Task: estimate the a collision-limit estimate on CCSD(T)//PBE0-D3(BJ) result for the gas-phase reaction NbCl4(hmds) → NbCl4 + hmds (hmds: bis(trimethylsilyl)amido) (remark: not checked against measurements).
Answer: upper limit of log10 k∞ (k∞ in s⁻¹) at 200 °C -13.2, upper limit of log10 k∞ (k∞ in s⁻¹) at 300 °C -7.1 and upper limit of log10 k∞ (k∞ in s⁻¹) at 400 °C -2.9

Task: estimate the a collision-limit estimate on ωB97M-V//PBE0-D3(BJ) result for the gas-phase reaction Zn(iPr)2 → Zn(iPr) + iPr (remark: not checked against measurements).
Answer: upper limit of log10 k∞ (k∞ in s⁻¹) at 200 °C -7.5, upper limit of log10 k∞ (k∞ in s⁻¹) at 300 °C -2.7 and upper limit of log10 k∞ (k∞ in s⁻¹) at 400 °C 0.7

Q: What does a collision-limit estimate on ωB97M(2)//PBE0-D3(BJ) give for the gas-phase reaction AlMeCl2 → AlMeCl + Cl (remark: not checked against measurements)?
A: The upper limit of log10 k∞ (k∞ in s⁻¹) at 200 °C is -37.7, the upper limit of log10 k∞ (k∞ in s⁻¹) at 300 °C is -28.2 and the upper limit of log10 k∞ (k∞ in s⁻¹) at 400 °C is -21.5.

Q: What does a collision-limit estimate on CCSD(T)//PBE0-D3(BJ) give for the gas-phase reaction ScCl3 → ScCl2 + Cl (remark: not checked against measurements)?
A: The upper limit of log10 k∞ (k∞ in s⁻¹) at 200 °C is -38.1, the upper limit of log10 k∞ (k∞ in s⁻¹) at 300 °C is -28.5 and the upper limit of log10 k∞ (k∞ in s⁻¹) at 400 °C is -21.7.

Q: What does a collision-limit estimate on r2SCAN-D4//PBE0-D3(BJ) give for the gas-phase reaction Li(MeCp) → Li + MeCp (remark: not checked against measurements)?
A: The upper limit of log10 k∞ (k∞ in s⁻¹) at 200 °C is -18.3, the upper limit of log10 k∞ (k∞ in s⁻¹) at 300 °C is -12.1 and the upper limit of log10 k∞ (k∞ in s⁻¹) at 400 °C is -7.7.

Task: estimate the a collision-limit estimate on PBE0-D3(BJ) result for the gas-phase reaction SbCl2(OEt) → SbCl2 + OEt (remark: not checked against measurements).
Answer: upper limit of log10 k∞ (k∞ in s⁻¹) at 200 °C -12.0, upper limit of log10 k∞ (k∞ in s⁻¹) at 300 °C -6.4 and upper limit of log10 k∞ (k∞ in s⁻¹) at 400 °C -2.5

Task: estimate the a collision-limit estimate on CCSD(T)//PBE0-D3(BJ) result for the gas-phase reaction Li(iPr-amd) → Li + iPr-amd (iPr-amd: N,N'-diisopropylacetamidinato) (remark: not checked against measurements).
Answer: upper limit of log10 k∞ (k∞ in s⁻¹) at 200 °C -24.4, upper limit of log10 k∞ (k∞ in s⁻¹) at 300 °C -17.2 and upper limit of log10 k∞ (k∞ in s⁻¹) at 400 °C -12.1

Task: estimate the a collision-limit estimate on ωB97M(2)//PBE0-D3(BJ) result for the gas-phase reaction CrF2 → CrF + F (remark: not checked against measurements).
Answer: upper limit of log10 k∞ (k∞ in s⁻¹) at 200 °C -39.8, upper limit of log10 k∞ (k∞ in s⁻¹) at 300 °C -30.1 and upper limit of log10 k∞ (k∞ in s⁻¹) at 400 °C -23.3

Q: What does a collision-limit estimate on PBE0-D3(BJ) give for the gas-phase reaction V(NtBu)(OMe)3 → V(NtBu)(OMe)2 + OMe (remark: not checked against measurements)?
A: The upper limit of log10 k∞ (k∞ in s⁻¹) at 200 °C is -17.2, the upper limit of log10 k∞ (k∞ in s⁻¹) at 300 °C is -10.8 and the upper limit of log10 k∞ (k∞ in s⁻¹) at 400 °C is -6.3.

Q: What does a collision-limit estimate on CCSD(T)//PBE0-D3(BJ) give for the gas-phase reaction SeMe(NH2) → SeMe + NH2 (remark: not checked against measurements)?
A: The upper limit of log10 k∞ (k∞ in s⁻¹) at 200 °C is -8.4, the upper limit of log10 k∞ (k∞ in s⁻¹) at 300 °C is -3.9 and the upper limit of log10 k∞ (k∞ in s⁻¹) at 400 °C is -0.7.

Q: What does a collision-limit estimate on ωB97M(2)//PBE0-D3(BJ) give for the gas-phase reaction WCl(OH)5 → W(OH)5 + Cl (remark: not checked against measurements)?
A: The upper limit of log10 k∞ (k∞ in s⁻¹) at 200 °C is -13.7, the upper limit of log10 k∞ (k∞ in s⁻¹) at 300 °C is -8.4 and the upper limit of log10 k∞ (k∞ in s⁻¹) at 400 °C is -4.7.

Task: estimate the a collision-limit estimate on ωB97M-V//PBE0-D3(BJ) result for the gas-phase reaction MoEt5 → MoEt4 + Et (remark: not checked against measurements).
Answer: upper limit of log10 k∞ (k∞ in s⁻¹) at 200 °C 8.8, upper limit of log10 k∞ (k∞ in s⁻¹) at 300 °C 10.9 and upper limit of log10 k∞ (k∞ in s⁻¹) at 400 °C 12.3

Task: estimate the a collision-limit estimate on ωB97M-V//PBE0-D3(BJ) result for the gas-phase reaction BMe2Br → BMe2 + Br (remark: not checked against measurements).
Answer: upper limit of log10 k∞ (k∞ in s⁻¹) at 200 °C -31.7, upper limit of log10 k∞ (k∞ in s⁻¹) at 300 °C -23.2 and upper limit of log10 k∞ (k∞ in s⁻¹) at 400 °C -17.3

Q: What does a collision-limit estimate on CCSD(T)//PBE0-D3(BJ) give for the gas-phase reaction Mg(OMe)2 → Mg(OMe) + OMe (remark: not checked against measurements)?
A: The upper limit of log10 k∞ (k∞ in s⁻¹) at 200 °C is -26.0, the upper limit of log10 k∞ (k∞ in s⁻¹) at 300 °C is -18.2 and the upper limit of log10 k∞ (k∞ in s⁻¹) at 400 °C is -12.8.

Q: What does a collision-limit estimate on ωB97M-V//PBE0-D3(BJ) give for the gas-phase reaction Mo(CO)5(thf) → Mo(CO)5 + THF (thf: tetrahydrofuran) (remark: not checked against measurements)?
A: The upper limit of log10 k∞ (k∞ in s⁻¹) at 200 °C is 7.1, the upper limit of log10 k∞ (k∞ in s⁻¹) at 300 °C is 9.1 and the upper limit of log10 k∞ (k∞ in s⁻¹) at 400 °C is 10.5.

Q: What does a collision-limit estimate on ωB97M-V//PBE0-D3(BJ) give for the gas-phase reaction CH3F → CH2F + H (remark: not checked against measurements)?
A: The upper limit of log10 k∞ (k∞ in s⁻¹) at 200 °C is -29.3, the upper limit of log10 k∞ (k∞ in s⁻¹) at 300 °C is -21.2 and the upper limit of log10 k∞ (k∞ in s⁻¹) at 400 °C is -15.4.